Computed values

Within transition-state theory on r2SCAN+rVV10, the reaction N-H* + Ru(EtCp)2 → N-Ru(EtCp)* + EtCpH (Ru(EtCp)2 = bis(ethylcyclopentadienyl)ruthenium) on amorphous Si2N2O with 1.7 NH2, 3.4 OH and 3.4 NH per nm² (1.18 nm² cell, gas at 10 Pa) (remark: this method missed its lab check on sticking probabilities; an upper limit; its edge-sharing tetrahedra may be unusually reactive; one patch of a glass that a learned potential made; the slab has a lower form; with estimated vibrations) is found to have a base-10 logarithm of the per-site net rate in s⁻¹ at 150 °C, assuming no competing reactions of -19.7, a base-10 logarithm of the per-site net rate in s⁻¹ at 250 °C, assuming no competing reactions of -15.1, a base-10 logarithm of the per-site net rate in s⁻¹ at 350 °C, assuming no competing reactions of -12.0 and a base-10 logarithm of the per-site net rate in s⁻¹ at 450 °C, assuming no competing reactions of -10.2. N4 Si3 (space group P63/m) (β-Si3N4 structure, uniaxial compression along [0001], all other stress components relaxed) was studied in r²SCAN (remark: past the first instability in r2SCAN), where its ε_trans along [2-1-10] at ε_axial = −24% equals 4.0 %, its ε_trans along [2-1-10] at ε_axial = −25% equals 4.6 % and its ε_trans along [2-1-10] at ε_axial = −25.5% equals 4.8 %. Within DD-r2SCAN, a nearest-neighbor N(O)–V(O) pair in ferroelectric orthorhombic HfO2 (lowest-energy structure taken separately for each charge) (remark: its two charges lie on unlike sites or axes; not checked against measurements) is found to have a trap level E_t − E_v (0/-1) of 4.63 eV, a ∂(ε(0/-1) − E_VBM)/∂P of 0 meV/GPa and a d(E_C − E_T)/dp, 0/-1 level of 11 meV/GPa. Br2 Cu1 (space group C2/m) was studied in optB88-vdW//rev-vdW-DF2 (remark: not checked against measurements; has imaginary modes; open d shells are described poorly without a U), where its E_f (from solid Cu and Br₂ gas) equals -0.57 eV atom⁻¹. An H atom (neighbours Zn at 1.71 Å (which has 3 O), Zn at 1.85 Å (4 O); nearest O at 2.50 and 2.57 Å) with the most spin in its sphere at interstitial H (charge 0; as H on metal; nearest metals Zn at 1.7 Å, Zn at 1.9 Å, In at 2.7 Å, Ga at 2.9 Å and Ga at 3.1 Å) in InGaZnO4 quenched into the amorphous state at 270 K ps⁻¹ was studied in LAK on r2SCAN geometries (remark: a learned potential made the glass; the structure isn't a minimum in HSE06; this form is never the stable one in HSE06), where its Fermi contact term of the ¹H hyperfine interaction equals 612 MHz, its principal value of A(¹H) with the smallest magnitude equals 609 MHz, its principal ¹H hyperfine coupling constant of intermediate magnitude equals 611 MHz and its ¹H HFCC (largest-magnitude principal component) equals 615 MHz. MoCl5 adsorbed on a full inhibitor layer of pinacolborane (bound by HBpin + H* → BC6H12O2* + H2; 2.8 per nm²) on a-SiO2 with a surface OH coverage of 4.1 per nm² (1.45 nm² surface unit cell) was studied in r2SCAN+rVV10 (remark: not checked against measurements; one patch of a glass that a learned potential made; the reference layer relaxed to a lower form; the slab has a lower form), where its non-dissociative adsorption energy (negative if bound) equals -0.62 eV. the Zn + Sr system (two neutral atoms in free space) (lowest electronic state found, unrestricted calculation) was studied in scalar-relativistic r2SCAN, where its N_α − N_β at R = 0.25 Å equals 2, its N_α − N_β at R = 0.3 Å equals 0.00, its N_α − N_β at R = 0.35 Å equals 0.00, its N_α − N_β at R = 0.4 Å equals 0.00, its N_α − N_β at R = 0.45 Å equals 0.00 and its N_α − N_β at R = 0.5 Å equals 0.00. CsCl-type CaPd (space group Pm-3m) (r2SCAN structure) was studied in HSE06 + Boltzmann transport with a constant relaxation time (remark: the same calculation in r2SCAN missed its lab check on Hall coefficients for a constant mean free path), where its weak-field ordinary Hall coefficient at 295 K equals -3.38 ×10⁻¹⁰ m³/C. Within r²SCAN, a-In-Ga-Zn-O with an In:Ga:Zn atomic ratio of 1:3:2 (remark: a learned potential made the glass) is found to have an average coordination number of O of 3.31. the aqueous oxidation of the Si-Si bond of SiH2(OH)-Si(GeH3)3 (a cluster model of SiGe) by peracetic acid (multistep oxidation in 1 M etchant with 3 extra explicit solvent waters) was studied in PBE0-D3(BJ)/SMD//B3LYP-D4 (remark: this method missed its lab check), where its Gibbs free energy of activation ΔG‡ at 25 °C for the greatest climb from the reactants or any previously reached minimum equals 71.0 kJ/mol and its per-bond log10 TST rate (rate in s⁻¹) for 1 M etchant at T = 25 °C equals 0.4. Within optB88-vdW//rev-vdW-DF2, MoCl4 adsorbed on Mo(110) with an O precoverage of 6.2 nm⁻² (1.12 nm² surface supercell) (remark: the same calculation in rev-vdW-DF2 missed its lab check on clean surfaces; the layer rearranges into a higher form than its reference, and a lower one may exist; it may split as it lands; an adsorbed state may be short-lived) is found to have a weakening of adsorption relative to the clean surface (positive if weaker) of 1.10 eV. A free-standing (111) slab, 0.43 nm thick, of Al1 Ru1 (space group Pm-3m) (5 atomic planes, top and bottom surfaces terminated by aluminum) was studied in r²SCAN (remark: magnetic here, unlike the bulk, perhaps spuriously), where its relaxed interlayer spacing d_1,2 (layers numbered from the top) equals 0.616 angstrom, its relaxed interlayer spacing d_2,3 (layers numbered from the top) equals 0.929 angstrom and its relaxed interlayer spacing d_3,4 (layers numbered from the top) equals 0.929 angstrom. A free-standing (101) slab, 0.59 nm thick, of Si2 W1 (space group I4/mmm) (6 atomic layers, Si termination top and bottom, bulk-truncated d_12(Si–W) = 0.99 Å) was studied in r²SCAN (remark: this method missed its lab check on elements' work functions), where its Φ equals 5.05 eV. Within ωB97M-V//ωB97X-D3(BJ), the gas-phase ion-pair formation e⁻ + SiCl2I2 → SiCl2I⁺ + I⁻ + e⁻ (remark: not checked against measurements) is found to have a thermochemical onset at 0 K of 7.58 eV. Within DD-r2SCAN, a Se(O) center in monoclinic ZrO2 (space group P21/c) (lowest-energy structure taken separately for each charge) (remark: not checked against measurements) is found to have a trap level E_t − E_v (0/-1) of 5.51 eV, a ∂(ε(0/-1) − E_VBM)/∂P of 25 meV/GPa and a d(E_C − E_T)/dp, 0/-1 level of -23 meV/GPa. the gas-phase dissociative electron attachment e⁻ + BMe2(NCO) → BMe2⁻ + NCO was studied in r2SCAN-D4//ωB97X-D3(BJ) (remark: not checked against measurements), where its thermochemical onset at 0 K equals 5.78 eV.